Calculated properties

a-InZnO (In:Zn = 1:3), Zn atom (neighbours O at 1.94, 1.96 and 2.00 Å; H at 1.62 Å; nearest metal Zn at 3.11 Å; 1.62 Å from the defect) at interstitial H (charge -1; as H on metal; nearest metals Zn at 1.6 Å, Zn at 1.9 Å, In at 2.2 Å, Zn at 3.0 Å and Zn at 3.1 Å) | HSE06 ΔSCF on r2SCAN geometries (remark: not checked against measurements; a learned potential made the glass; usually not the lowest form at this charge; without the cell's charged background, about 0.2 eV higher per unit of positive charge) | zinc 2p core-level binding energy minus its mean value in the film without defects: -0.01 eV
a-GaZnO (Ga:Zn = 1:2), Zn atom (with a share of the trapped electrons; neighbours O at 1.94, 1.98 and 2.00 Å; nearest metal Zn at 2.50 Å; 1.76 Å from the defect) at an O vacancy with one H 3.9 Å away (charge -1; as H on metal; the missing O was bonded to 4 Zn; the metals nearest to the vacant site are Zn at 1.6 Å, Zn at 1.8 Å, Zn at 1.9 Å, Zn at 2.1 Å and Zn at 2.9 Å) | LAK ΔSCF on r2SCAN geometries (remark: not checked against measurements; a learned potential made the glass; it may ionize in a larger cell; metals trap two of the electrons, and in HSE06 such forms are almost never as stable as charge +1; without the cell's charged background, about 0.2 eV higher per unit of positive charge) | zinc 2p core-level binding energy minus its mean value in the film without defects: -0.69 eV
amorphous In-Ga-Zn oxide (In:Ga:Zn = 5:1:6), Zn atom (neighbours O at 1.90, 1.96, 1.98 and 1.98 Å; nearest metal In at 3.06 Å; 2.43 Å from the defect) at interstitial H (charge +1; as a hydroxyl; nearest metals Zn at 2.4 Å, Zn at 2.4 Å, In at 2.6 Å, Ga at 2.7 Å and In at 2.9 Å) | HSE06 ΔSCF on r2SCAN geometries (remark: not checked against measurements; a learned potential made the glass; without the cell's charged background, about 0.2 eV higher per unit of positive charge) | zinc 2p core-level binding energy minus its mean value in the film without defects: 0.34 eV
amorphous In-Ga-Zn-O (In:Ga:Zn = 1:3:6), Zn atom (neighbours O at 1.98, 1.99, 2.07 and 2.30 Å; H at 1.65 Å; nearest metal Zn at 2.61 Å; 1.65 Å from the defect) at interstitial H (charge -1; as H on metal; nearest metals Zn at 1.7 Å, Zn at 1.7 Å, Ga at 2.9 Å, Zn at 3.1 Å and Ga at 3.4 Å) | LAK ΔSCF on r2SCAN geometries (remark: not checked against measurements; a learned potential made the glass; usually not the lowest form at this charge; without the cell's charged background, about 0.2 eV higher per unit of positive charge) | zinc 2p core-level binding energy minus its mean value in the film without defects: -0.20 eV
amorphous In-Ga-Zn-O (In:Ga:Zn = 2:3:1), Zn atom (neighbours O at 1.91, 1.97, 2.01 and 2.05 Å; nearest metal Ga at 2.85 Å; 1.71 Å from the defect) at an O vacancy (charge +2; the missing O was bonded to 1 In, 1 Ga and 1 Zn; nearest metals Zn at 1.7 Å, Ga at 1.9 Å, In at 2.3 Å, Ga at 3.5 Å and Ga at 3.8 Å) | r2SCAN ΔSCF (remark: not checked against measurements; a learned potential made the glass; without the cell's charged background, about 0.2 eV higher per unit of positive charge) | zinc 2p core-level binding energy minus its mean value in the film without defects: 0.59 eV
amorphous In-Zn oxide (In:Zn = 1:5), Zn atom (neighbours O at 1.95, 1.98 and 2.05 Å; H at 1.57 Å; nearest metal Zn at 2.63 Å; 1.57 Å from the defect) at an O vacancy with one H 2.2 Å away (charge -1; as H on metal; the missing O was bonded to 4 Zn; the metals nearest to the vacant site are Zn at 1.6 Å, Zn at 1.6 Å, Zn at 1.9 Å, Zn at 2.3 Å and Zn at 3.4 Å) | r2SCAN ΔSCF (remark: not checked against measurements; a learned potential made the glass; it may ionize in a larger cell; metals trap two of the electrons, and in HSE06 such forms are almost never as stable as charge +1; without the cell's charged background, about 0.2 eV higher per unit of positive charge) | zinc 2p core-level binding energy minus its mean value in the film without defects: 0.03 eV
amorphous In-Ga-Zn-O (In:Ga:Zn = 1:2:1), Zn atom (neighbours O at 1.93, 2.05 and 2.31 Å; H at 1.60 Å; nearest metal Ga at 2.83 Å; 1.6 Å from the defect) at interstitial H (charge -1; as H on metal; nearest metals Zn at 1.6 Å, Zn at 1.8 Å, Zn at 2.9 Å, In at 3.3 Å and Ga at 3.5 Å) | LAK ΔSCF on r2SCAN geometries (remark: not checked against measurements; a learned potential made the glass; usually not the lowest form at this charge; includes a lasting rearrangement of the glass; without the cell's charged background, about 0.2 eV higher per unit of positive charge) | zinc 2p core-level binding energy minus its mean value in the film without defects: 0.48 eV
amorphous In-Ga-Zn-O (In:Ga:Zn = 2:1:2), Zn atom (neighbours O at 1.85, 1.86 and 1.99 Å; nearest metal Zn at 2.86 Å; 1.99 Å from the defect) at an O vacancy (charge +2; the missing O was bonded to 3 In and 1 Zn; nearest metals Zn at 2.0 Å, In at 2.2 Å, In at 2.6 Å, Zn at 2.8 Å and In at 3.2 Å) | r2SCAN ΔSCF (remark: not checked against measurements; a learned potential made the glass; without the cell's charged background, about 0.2 eV higher per unit of positive charge) | zinc 2p core-level binding energy minus its mean value in the film without defects: 0.69 eV
amorphous In-Ga-Zn-O (In:Ga:Zn = 10:1:1), Zn atom (neighbours O at 2.01, 2.02, 2.03, 2.08 and 2.44 Å; nearest metal Zn at 2.79 Å), defect-free, quenched sample 6 | HSE06 ΔSCF on r2SCAN geometries (remark: not checked against measurements; a learned potential made the glass) | zinc 2p core-level binding energy minus its mean value in the film without defects: 0.06 eV
a-GaZnO (Ga:Zn = 1:5), Zn atom (with a share of the trapped electrons; neighbours O at 1.87 and 2.02 Å; nearest metal Zn at 2.44 Å; 3.09 Å from the defect) at interstitial H (charge -1; as a hydroxyl; nearest metals Zn at 2.4 Å, Zn at 2.5 Å, Zn at 2.5 Å, Zn at 2.8 Å and Zn at 3.1 Å) | LAK ΔSCF on r2SCAN geometries (remark: not checked against measurements; a learned potential made the glass; it may ionize in a larger cell; metals trap two of the electrons, and in HSE06 such forms are almost never as stable as charge +1; without the cell's charged background, about 0.2 eV higher per unit of positive charge) | zinc 2p core-level binding energy minus its mean value in the film without defects: -0.48 eV
amorphous In-Ga-Zn-O (In:Ga:Zn = 3:2:1), Zn atom (with a share of the trapped electrons; neighbours O at 1.97, 1.99 and 2.21 Å; nearest metal Ga at 2.34 Å; 2.04 Å from the defect) at an O vacancy (charge 0; the missing O was bonded to 1 In, 1 Ga and 2 Zn; nearest metals Ga at 1.7 Å, Zn at 2.0 Å, In at 2.4 Å, Zn at 2.5 Å and Ga at 3.2 Å) | r2SCAN ΔSCF (remark: not checked against measurements; a learned potential made the glass) | zinc 2p core-level binding energy minus its mean value in the film without defects: -0.02 eV
amorphous Ga-Zn oxide (Ga:Zn = 1:1), Zn atom (with a share of the trapped electrons; neighbours O at 1.94, 2.01 and 2.16 Å; nearest metal Ga at 2.53 Å; 1.73 Å from the defect) at an O vacancy with one H 2.5 Å away (charge -1; as H on metal; the missing O was bonded to 1 Ga and 2 Zn; the metals nearest to the vacant site are Ga at 1.6 Å, Zn at 1.7 Å, Zn at 2.2 Å, Ga at 2.9 Å and Ga at 3.3 Å) | LAK ΔSCF on r2SCAN geometries (remark: not checked against measurements; a learned potential made the glass; metals trap two of the electrons; without the cell's charged background, about 0.2 eV higher per unit of positive charge) | zinc 2p core-level binding energy minus its mean value in the film without defects: -0.23 eV
a-InZnO (In:Zn = 1:2), Zn atom (with a share of the trapped electrons; neighbours O at 1.97, 1.97 and 2.22 Å; nearest metal Zn at 2.36 Å; 2.2 Å from the defect) at interstitial H (charge -1; as a hydroxyl; nearest metals Zn at 2.2 Å, Zn at 2.5 Å, Zn at 2.6 Å, In at 2.8 Å and In at 2.9 Å) | LAK ΔSCF on r2SCAN geometries (remark: not checked against measurements; a learned potential made the glass; it may ionize in a larger cell; metals trap two of the electrons, and in HSE06 such forms are almost never as stable as charge +1; without the cell's charged background, about 0.2 eV higher per unit of positive charge) | zinc 2p core-level binding energy minus its mean value in the film without defects: -0.60 eV